Simulation summary

We ran r²SCAN+rVV10 on (C6H10N2)Br2 (P-1) and found that its electron effective mass is 2.60 electron masses.
When Li3RhH6 (Pnma) is calculated with r2SCAN meta-GGA, the electron effective mass is 0.50 electron masses.
We ran r²SCAN+rVV10 on diantimony trisulfide (P2_1/m) and found that its electron effective mass is 0.34 electron masses.
When HfK3Sc3Se8 (R-3m) is calculated with r²SCAN+rVV10, the electron effective mass is 0.78 electron masses.
We ran r2SCAN meta-GGA on F8K2Mg3 (C2/m) and found that its electron effective mass is 0.60 electron masses.
When KHgRuCl6 (P312) is calculated with r²SCAN+rVV10, the electron effective mass is 4.20 electron masses.
When C6H14N4 (C2/c) is calculated with r²SCAN+rVV10, the electron effective mass is 4.60 electron masses.
We ran r²SCAN+U on PaV(PO4)2 (P-3m1) and found that its electron effective mass is 6.20 electron masses.
When ClCuHgS (Pmma) is calculated with r²SCAN+rVV10, the electron effective mass is 0.39 electron masses.
When GeTe (Cmcm) is calculated with r²SCAN+rVV10, the electron effective mass is 0.13 electron masses.
When AuNaSe2Sr (P2/c) is calculated with r²SCAN+rVV10, the electron effective mass is 0.56 electron masses.
We ran r²SCAN+rVV10 on K2InPuBr6 (P21/c) and found that its electron effective mass is 15.00 electron masses.
When La2AgIrO6 (R-3) is calculated with r2SCAN meta-GGA, the electron effective mass is 1.70 electron masses.
We ran r2SCAN meta-GGA on AuO6PuRb2 (I4/mmm) and found that its electron effective mass is 4.00 electron masses.
When Cl7K3Mn2 (I4/mmm) is calculated with r²SCAN+U+rVV10, the electron effective mass is 4.00 electron masses.
When Ba5Bi2OTe (P4/mmm) is calculated with r²SCAN+rVV10, the electron effective mass is 0.28 electron masses.